{"formula": "tetragonal LaAg₂Al₂ intermetallic", "sg": "P4/nmm", "xc": "r²SCAN", "elastic tensor component C11 [GPa]": 132, "elastic tensor component C12 [GPa]": 45.0, "elastic tensor component C13 [GPa]": 70.1, "elastic tensor component C33 [GPa]": 109, "elastic tensor component C44 [GPa]": 44.0, "elastic tensor component C66 [GPa]": 28.9}
{"formula": "monoclinic La₈Zn₂Ga intermetallic", "sg": "C2/m", "xc": "r²SCAN", "elastic tensor component C11 [GPa]": 57.4, "elastic tensor component C12 [GPa]": 16.9, "elastic tensor component C13 [GPa]": 33.8, "elastic tensor component C22 [GPa]": 51.6, "elastic tensor component C23 [GPa]": 31.7, "elastic tensor component C33 [GPa]": 48.4}
{"formula": "monoclinic ordered La₃PSe₀.₅S₁.₅", "sg": "C2/m", "xc": "r²SCAN+rVV10", "elastic tensor component C44 [GPa]": 81.8, "elastic tensor component C55 [GPa]": 36.9, "elastic tensor component C66 [GPa]": 32.0, "elastic tensor component C15 [GPa]": 23.5, "elastic tensor component C25 [GPa]": -11.8, "elastic tensor component C35 [GPa]": -9.7}
{"formula": "monoclinic strontium zirconium vanadium oxide Sr₂ZrVO₆", "sg": "P2₁/c", "xc": "r²SCAN+U", "elastic tensor component C46 [GPa]": -6.7}
{"formula": "Ru2Te3Se", "sg": "Pm", "xc": "r²SCAN+rVV10", "elastic tensor component C46 [GPa]": 13.2}
{"formula": "skutterudite Rh₂Ge₃S₃", "xc": "r²SCAN", "elastic tensor component C11 [GPa]": 221, "elastic tensor component C12 [GPa]": 69.3, "elastic tensor component C13 [GPa]": 74.2, "elastic tensor component C33 [GPa]": 223, "elastic tensor component C44 [GPa]": 79.0, "elastic tensor component C14 [GPa]": 4.8}
{"formula": "cubic strontium hafnium ruthenium oxide Sr₂HfRuO₆", "sg": "Fm-3m", "xc": "r²SCAN", "elastic tensor component C11 [GPa]": 359, "elastic tensor component C12 [GPa]": 95.7, "elastic tensor component C44 [GPa]": 68.1}
{"formula": "tetragonal barium iridium germanide BaIr₄Ge₆", "sg": "I-42m", "xc": "r²SCAN", "remark": "elastically unstable", "elastic tensor component C11 [GPa]": 262, "elastic tensor component C12 [GPa]": 71.1, "elastic tensor component C13 [GPa]": 90.3, "elastic tensor component C33 [GPa]": 306, "elastic tensor component C44 [GPa]": 87.6, "elastic tensor component C66 [GPa]": -18.9}
{"formula": "monoclinic NiPS₄", "sg": "C2/m", "xc": "r²SCAN+rVV10", "elastic tensor component C11 [GPa]": 38.7, "elastic tensor component C12 [GPa]": 19.3, "elastic tensor component C13 [GPa]": 40.0, "elastic tensor component C22 [GPa]": 185, "elastic tensor component C23 [GPa]": 45.7, "elastic tensor component C33 [GPa]": 146}
{"formula": "tetragonal La₅Mg₄Zn₄ intermetallic", "sg": "I4/m", "xc": "r²SCAN", "elastic tensor component C16 [GPa]": 4.2}
{"formula": "monoclinic ordered Ba₀.₅Sr₂.₅As₂", "sg": "C2/m", "xc": "r²SCAN+rVV10", "elastic tensor component C11 [GPa]": 43.0, "elastic tensor component C12 [GPa]": 35.0, "elastic tensor component C13 [GPa]": 7.0, "elastic tensor component C22 [GPa]": 74.1, "elastic tensor component C23 [GPa]": 20.3, "elastic tensor component C33 [GPa]": 98.0}
{"formula": "rhombohedral yttrium iridium fluoride YIrF₆", "sg": "R-3", "xc": "r²SCAN", "elastic tensor component C15 [GPa]": -0.9}